Calculated properties

Compound, Case, Functional, Remark, Result
bond scission of adsorbed CH2CHCCH that gives CHCHCCH* and H* on ruthenium (10-11), -, r2SCAN+rVV10//rev-vdW-DF2, the same calculation in rev-vdW-DF2 missed its lab check, reaction barrier measured from the adsorbed reactant 0.26 eV; transition-state energy relative to the gas-phase reactant -4.39 eV
NHNH* → 2 NH* on Ir(111), -, r2SCAN+rVV10//rev-vdW-DF2, the same calculation in rev-vdW-DF2 missed its lab check, reaction barrier measured from the adsorbed reactant 1.09 eV; transition-state energy relative to the gas-phase reactant -1.31 eV
bond scission of adsorbed SiHCl3 that gives SiHCl2* and Cl* on molybdenum (110), -, optB88-vdW//rev-vdW-DF2, "the same calculation in rev-vdW-DF2 missed its lab check; the path may rise further; it probably has a faster way to split; only an estimate, as no saddle converged; further bonds break past the saddle", reaction barrier measured from the adsorbed reactant 0.12 eV; transition-state energy relative to the gas-phase reactant -0.54 eV
dissociation of adsorbed HCl into Cl* and H* on Rh(111) at a Cl precoverage of 4.0 nm⁻², slab area 1.01 × 10⁻¹⁴ cm² per cell, optB88-vdW//rev-vdW-DF2, the same calculation in rev-vdW-DF2 missed its lab check on clean surfaces' barriers; an adsorbed state may be short-lived; the saddle is mainly another motion than the bond's breaking, reaction barrier measured from the adsorbed reactant 0.03 eV
H–O bond scission of OH* to H* + O* over the Si termination of tetragonal WSi2(112), -, rev-vdW-DF2, this method missed its lab check; the surface itself rearranges, reaction barrier measured from the adsorbed reactant 1.43 eV
bond scission of adsorbed CH3CCH that gives CH3CC* and H* on nickel (111), -, RPBE//rev-vdW-DF2, -, reaction barrier measured from the adsorbed reactant 1.11 eV; transition-state energy relative to the gas-phase reactant -0.56 eV
SiF3N(CH3)2* dissociation to SiF2N(CH3)2* + F* on the NiSi(111) surface exposing both Ni and Si, -, r2SCAN+rVV10//rev-vdW-DF2, the same calculation in rev-vdW-DF2 missed its lab check; the saddle is mainly another motion than the bond's breaking, reaction barrier measured from the adsorbed reactant 0.54 eV; transition-state energy relative to the gas-phase reactant -0.33 eV
bond scission of adsorbed CH2C(O)O that gives CH2CO* and O* on copper (111), -, r2SCAN+rVV10//rev-vdW-DF2, the same calculation in rev-vdW-DF2 missed its lab check; the top lies below the separated reactants or products, reaction barrier measured from the adsorbed reactant 1.09 eV
reaction Ru(Me-amd)2* → Ru(CH3NC(CH3)NCH2)(Me-amd)* + H* on Al-terminated RuAl(100), "Me-amd: N,N'-dimethylacetamidinate", rev-vdW-DF2, "this method missed its lab check; the barrier may be too low, as DFT didn't follow the whole path", reaction barrier measured from the adsorbed reactant 1.47 eV
the reaction CH3CH2CH3* → CH3CH2CH2* + H* on Si-terminated tetragonal MoSi2(112), -, optB88-vdW//rev-vdW-DF2, the same calculation in rev-vdW-DF2 missed its lab check, reaction barrier measured from the adsorbed reactant 1.51 eV; transition-state energy relative to the gas-phase reactant 1.12 eV
the reaction Co(CO)(NO)* → Co(CO)* + NO* on Si-terminated CoSi2(111), -, r2SCAN+rVV10//rev-vdW-DF2, the same calculation in rev-vdW-DF2 missed its lab check; the saddle has no imaginary mode on a rigid slab, reaction barrier measured from the adsorbed reactant 0.50 eV
the reaction AlCl* → Al* + Cl* on Al-terminated Al3Ti(110), -, rev-vdW-DF2, this method missed its lab check, reaction barrier measured from the adsorbed reactant 0.68 eV; transition-state energy relative to the gas-phase reactant -1.39 eV
the reaction Ni(CH3N(CH2)CH2CH2N(CH3)CH3)Cl2* → NiCl2* + CH3N(CH2)CH2CH2N(CH3)CH3* on Al/Ni-terminated NiAl(110), -, optB88-vdW//rev-vdW-DF2, "the same calculation in rev-vdW-DF2 missed its lab check; the barrier may be far too high, as the path may not begin at the reactant's lowest pose", reaction barrier measured from the adsorbed reactant 0.65 eV
SiCl2N(CH3)2(ads) → N(CH3)2(ads) + SiCl2(ads) on TaSi2(10-12) with Si termination, -, RPBE//rev-vdW-DF2, "the barrier may be far too high, as the path may not begin at the reactant's lowest pose", reaction barrier measured from the adsorbed reactant 0.96 eV
"CHCCH* → CHC* + CH* step on the Si-terminated PtSi(011) surface, indexed with b < a < c", -, r2SCAN+rVV10//rev-vdW-DF2, the same calculation in rev-vdW-DF2 missed its lab check, reaction barrier measured from the adsorbed reactant 3.09 eV
reaction Al(N(CH3)2)(C2H5)2* → Al(N(CH3)2)(C2H5)* + C2H5* on Al/Sc-terminated Al3Sc(111), -, r2SCAN+rVV10//rev-vdW-DF2, the same calculation in rev-vdW-DF2 missed its lab check, reaction barrier measured from the adsorbed reactant 0.50 eV; transition-state energy relative to the gas-phase reactant -1.47 eV
"loss of one F atom from adsorbed SiFCH3 to the surface, forming SiCH3* and F*, on Si-terminated TiSi2 (C54) (111)", -, r2SCAN+rVV10//rev-vdW-DF2, the same calculation in rev-vdW-DF2 missed its lab check, reaction barrier measured from the adsorbed reactant 0.88 eV
reaction Al(C2H5)* → Al* + C2H5* on Al-terminated θ-CuAl2(001), -, r2SCAN+rVV10//rev-vdW-DF2, the same calculation in rev-vdW-DF2 missed its lab check, reaction barrier measured from the adsorbed reactant 0.43 eV
"cleavage of hydrogen from surface-bound SiH2Cl, with SiHCl and H both staying adsorbed, on NiSi2(111) terminated by silicon", -, RPBE//rev-vdW-DF2, -, reaction barrier measured from the adsorbed reactant 0.77 eV
bond scission of adsorbed CH3CH2CH2C that gives CH3CH2CHC* and H* on platinum (111), -, rev-vdW-DF2, this method missed its lab check, reaction barrier measured from the adsorbed reactant 0.91 eV
the reaction Ta(CH3O)(NH)* → Ta(CH3O)* + NH* on N-terminated ε-TaN(10-11), -, RPBE//rev-vdW-DF2, the saddle has no imaginary mode on a rigid slab, reaction barrier measured from the adsorbed reactant 0.87 eV
reaction Hf(N(CH3)2)2N* → Hf(N(CH3)2)2* + N* on Hf/N-terminated HfN(100), -, r2SCAN+rVV10//rev-vdW-DF2, the same calculation in rev-vdW-DF2 missed its lab check; the program warned about an electronic state, reaction barrier measured from the adsorbed reactant 3.23 eV
surface reaction SiHF* → SiH* + F* on the Ni-terminated δ-Ni2Si(100) surface (axes b < a < c), -, RPBE//rev-vdW-DF2, -, reaction barrier measured from the adsorbed reactant 1.42 eV
decomposition of adsorbed W(C2H5)F3 to adsorbed WF3 and adsorbed C2H5 on the W(110) surface, -, optB88-vdW//rev-vdW-DF2, the same calculation in rev-vdW-DF2 missed its lab check, reaction barrier measured from the adsorbed reactant 0.55 eV